First-principles data

Crystal, Symmetry, Method, Result
Zn2FeSbO6, P21/m, HSE06 hybrid DFT, calculated band-gap energy 3.42 eV
Cs2LiAlBi2, "Ibam, no. 72", r2SCAN+rVV10, heat of formation -0.55 eV per atom